DFT results

With r²SCAN, we obtain for rhodium thallium sulfide (Rh3Tl2S2) (#166) a phonon energy at which the cumulative resistivity at 77 K reaches 50% of its total of 9.6 meV. Calculations on intermetallic Hf2V3Ni (#166) with PBEsol + spin-orbit coupling yield a phonon energy at which the cumulative resistivity at 77 K reaches 50% of its total of 14 meV. With r²SCAN, we obtain for yttrium zinc sulfide (Y4ZnS3) (#139) a phonon energy at which the cumulative resistivity at 77 K reaches 50% of its total of 16 meV. Calculations on intermetallic Sc3Rh4In (#166) with r²SCAN yield a phonon energy at which the cumulative resistivity at 77 K reaches 50% of its total of 16 meV. Calculations on Sc2MgGe2 (P4/mbm) with r²SCAN yield a phonon energy at which the cumulative resistivity at 77 K reaches 50% of its total of 19 meV. Calculations on intermetallic Sc2HfAl9 (#123) with PBEsol + spin-orbit coupling yield a phonon energy at which the cumulative resistivity at 77 K reaches 50% of its total of 20 meV. Calculations on intermetallic Hf3Rh2In3 (#189) with r²SCAN yield a phonon energy at which the cumulative resistivity at 77 K reaches 50% of its total of 12 meV. With r²SCAN, we obtain for Hf2GaSb3 (P-4m2) a phonon energy at which the cumulative resistivity at 77 K reaches 50% of its total of 13 meV. Calculations on B2CRh2Th (#139) with r²SCAN yield a phonon energy at which the cumulative resistivity at 77 K reaches 50% of its total of 11 meV. Calculations on BaAl2Ge2 (I4/mmm) with r²SCAN yield a phonon energy at which the cumulative resistivity at 77 K reaches 50% of its total of 10 meV. Calculations on yttrium aluminum carbide (YAlC) (#63) with r²SCAN yield a phonon energy at which the cumulative resistivity at 77 K reaches 50% of its total of 18 meV. Calculations on intermetallic W3Mo (#10) with r²SCAN yield a phonon energy at which the cumulative resistivity at 77 K reaches 50% of its total of 20 meV. Calculations on intermetallic Pt7Cu (#225) with PBEsol + spin-orbit coupling yield a phonon energy at which the cumulative resistivity at 77 K reaches 50% of its total of 12 meV. Calculations on ThCo (Cmcm) with r²SCAN yield a phonon energy at which the cumulative resistivity at 77 K reaches 50% of its total of 8.8 meV. With r²SCAN, we obtain for intermetallic Sr2PdPt2 (#71) a phonon energy at which the cumulative resistivity at 77 K reaches 50% of its total of 9.7 meV. With r²SCAN, we obtain for intermetallic Nb3Rh (#223) a phonon energy at which the cumulative resistivity at 77 K reaches 50% of its total of 17 meV.